Simulation summary

GGA-PBEsol predicts that a neutral Mo vacancy in NbMoAl10 (R-3) (48-atom cell, from the pure elements) has a formation energy of 2.98 eV.
vdW-DF-cx gives a neutral S_Sb center (3-fold site) in rhombohedral Sb₂STe₂ (No. 160) (35-site supercell, all Δμ = 0 relative to the elemental phases) (remark: doubtful: it includes the strain energy of another functional's geometry) a formation energy of 1.68 eV.
PET-MAD-S 1.6+D3(BJ) (machine-learned potential) predicts that a neutral Hfᵢ center in monoclinic HfO₂ (No. 14) (24-atom supercell, Hf-rich conditions) has a formation energy of 6.22 eV.
GGA-PBEsol gives a neutral O vacancy (5-fold site) in Li2CdSiO4 (C2/m) (under -2.4% of biaxial strain in the (001) plane (on the ordered crystal's own axes), 24-atom cell, from the pure elements) a formation energy of 5.28 eV.
PET-OMat-S (machine-learned potential) predicts that a neutral S vacancy (next to 1 Fe, 2 Ni and 1 Sb) in FeNiSb2S2 (Pm) (24-atom cell, from the pure elements) has a formation energy of 2.12 eV.
GGA-PBEsol gives a neutral Sb-on-Sc antisite in LaScSb (I4/mmm) (30-atom cell, from the pure elements) a formation energy of -0.31 eV.
PBE+D3(BJ) gives a neutral Sbᵢ center in monoclinic ScSb₃Se₄Te₂ (No. 8) (30-site supercell, all Δμ = 0 relative to the elemental phases) a formation energy of 2.48 eV.
PET-MAD-S 1.6 (machine-learned potential) gives a neutral V_Au center in rhombohedral AuTlP₂ (No. 160) (28-site supercell, all Δμ = 0 relative to the elemental phases) a formation energy of -1.09 eV.